Computed values

We ran PBEsol on a neutral Ga vacancy (10-fold site) in CuGa5 [I4/mcm] (24-atom cell, Cu-rich) and found that its defect formation energy is 0.05 eV.
We ran PBEsol on a (110) thin film of Rh5CoAl4 (ca. 8 Å thick, outermost aluminum exchanged for nickel) and found that its net moment is 0.45 μB/atom.
We ran r2SCAN on a neutral Ge-site vacancy (VGe) in TaRuGe [P-6m2, hexagonal] (supercell of 36 atoms) and found that its mean outward shift of the defect site's first shell of neighbours is -0.102 Å and its largest shift of a host atom is 0.102 Å.
When a sheet of 2H-CdI2 [P-3m1] (2 layers) is calculated with r2SCAN+rVV10, the electron affinity is 3.81 eV.
We ran HSE06 on Bi replacing Ti (BiTi) in Ti3InN [R-3m, rhombohedral] (1 in every 21 substituted) and found that its computed gap between filled and empty levels is 0.000 eV.
We ran PBEsol+DMFT on a (110) thin film of Fe4CoAl (approximately 8 Å thick) and found that its largest lasting moment of a d shell in the paramagnet is 2.383 μB and its largest instantaneous moment of a d shell is 2.674 μB.
When a neutral Zr vacancy in ZrAuInSn [Pmmm] (32-atom cell) is calculated with HISS, the density of states within about 0.4 eV of the Fermi level is 0.320 states/eV per atom.
When Co replacing Mn (CoMn) in φ-Mn3Al10 (1 in every 6 substituted) is calculated with r2SCAN, the density of states within about 0.4 eV of the Fermi level is 0.380 states/eV per atom, the spin polarisation near the Fermi level is -15.79 %, the net spin moment of the cell is 9.549 μB and the largest spin moment on one atom is 2.212 μB.